When Ta/N co-substituted tetragonal HfO2 of space group P42/nmc, with Ta on 6.25% of cation sites and N on 3.12% of anion sites (zero pressure, one Hf30Ta2O62N2 SQS) is calculated with LDA (remark: the same calculation in r2SCAN+rVV10 missed its lab check; the tetragonal cell is distorted, and is tetragonal only on average), the mean static dielectric constant at fixed strain is 39.7, the lowest principal static dielectric constant at constant strain is 19.4, the second-largest principal static permittivity at constant strain is 41.0 and the maximum principal static dielectric constant, strain-clamped is 58.7.

When Ni single atom on pristine 1H-phase WS2 monolayer, free-standing (initial adsorption site, periodic layer of 81 atoms per supercell) is calculated with HSE06+rVV10 on r²SCAN+rVV10 geometries, the HOMO energy referenced to vacuum at the atom-bearing face is -5.93 eV and the LUMO energy referenced to vacuum at the atom-bearing face is -3.70 eV.

When a Ga atom (bonded to 4 O; 3.60 Å from the defect) at interstitial H (charge -1; as H on metal; nearest metals Zn at 1.5 Å, Ga at 2.1 Å, In at 3.3 Å, Zn at 3.4 Å and Ga at 3.5 Å) in amorphous oxide with a metal composition of In:Ga:Zn = 1:2:1 is calculated with r2SCAN (remark: not checked against measurements; a learned potential made the glass; usually not the lowest form at this charge; includes a lasting rearrangement of the glass; without the cell's charged background, about 0.2 eV higher per unit of positive charge; with the core hole its sign may differ), the initial-state contribution to the Ga 1s binding energy shift from the average over Ga atoms in the defect-free film is -0.06 eV and the Ga 1s binding energy shift without final-state effects, relative to the same atom in the absence of the defect is 0.20 eV.

We ran ωB97X-D3(BJ) on gaseous ReMe⁺ (sextet, cation of: methylrhenium) and found that its Re partial atomic charge (Hirshfeld) is 0.91 e, its Hirshfeld partial charge on the methyl (Me) ligand is 0.09 e, its unpaired spin population on rhenium from Hirshfeld analysis is 4.88 and its Hirshfeld spin on the Me ligand is 0.12.

When the gas-phase reaction NH3 + cyclo[NHSiH2NHSiH2] → NH2SiH2NHSiH2NH2 (second reactant: a molecular model of a silazane ring of two Si; surface modeled: silicon nitride) is calculated with transition-state theory with Eckart tunneling on PBE0-D3(BJ)//ωB97X-D3(BJ) (remark: not checked against measurements; a structure keeps a stray imaginary mode), the log10(k_∞/cm³ molecule⁻¹ s⁻¹) at 100 °C is -20.6, the log10(k_∞/cm³ molecule⁻¹ s⁻¹) at 200 °C is -19.1, the log10(k_∞/cm³ molecule⁻¹ s⁻¹) at 300 °C is -18.1 and the log10(k_∞/cm³ molecule⁻¹ s⁻¹) at 400 °C is -17.4.

We ran r²SCAN-D4/SMD//B3LYP-D4 on the aqueous reaction Si(NH2)2F-NHSiH3 + HF2⁻ (Si–N scission, SiN_x cluster model) (microsolvated by 2 extra waters, 1 mol/L etchant, associative route) (remark: this method missed its lab check; in ωB97M-V/SMD it lies below a neighboring minimum, so is no barrier from that side) and found that its G(TS4) − G(separated reactants) for H transfer at 25 °C is -5.0 kJ/mol.

We ran optB88-vdW//rev-vdW-DF2 on the step in which adsorbed CH2C(O)CHC(CH2)O and adsorbed O react to give adsorbed CH2C(O)CHC(CH)O and adsorbed OH on Co(0001) (remark: not checked against measurements) and found that its Δ_rE for separately adsorbed species is 0.56 eV.

When adsorbed Ni atom (Ni_ad) on free-standing monolayer 1T-PtSe2 is calculated with r²SCAN+rVV10 (remark: not checked against measurements), the binding energy of the free neutral atom to the sheet (positive if bound) is 2.71 eV.